Simulation summary

crystal & space group & system & theory & remark & result & expt. \\
\hline
Mg2BePAs & P3m1 & - & PET-OMAD-S (machine-learned potential) & without LO-TO splitting & top optical phonon 392 cm-1 & - \\
SnPb2Se2Te & P3m1 & at 1.5 GPa & PBE & - & volume 30.0 Å³/atom & - \\
AgYO2 & P63/mmc & - & PBE & - & volume 16.8 Å³/atom & - \\
ordered W0.125Mo0.875N & P3m1 & - & PBEsol & - & bulk modulus 370 GPa & - \\
VY2PO8 & I-4m2 & -3% biaxial strain in the (001) plane & LDA & - & volume 11.6 Å³/atom & - \\
PbCaF4 & R-3m & - & WC & - & hole mass (harmonic mean over directions) 4.636 m_e; shear modulus (Hill average) 27.58 GPa; Young's modulus (Hill average) 74.77 GPa; elastic constant C11 114.9 GPa; elastic constant C12 66.85 GPa & - \\
TiO2 & Fd-3m & -1.5% biaxial strain in the (001) plane & PBE+U & - & computed band gap 3.47 eV & unstrained TiO2 (phase not stated): band gap = 3.0 eV (298 K) \\
GaIn2AsSb2 & P3m1 & +2% uniaxial strain along [1-100] & PET-OMat-S (machine-learned potential) & without LO-TO splitting & top optical phonon 197 cm-1 & - \\
CdMnO2 & P4/mmm & - & SCAN & not the ground state & net moment 1.25 μB/atom & - \\
InB6N7 & Fmm2 & - & PBE+D3(BJ) & - & volume 9.9 Å³/atom & - \\
ZrNbCN & R3m & at 5 GPa & PBE & - & volume 11.6 Å³/atom & - \\
GeSi5C2 & Pmm2 & - & LDA & - & density of states within about 0.2 eV of the Fermi level 0.086 states/eV per atom & - \\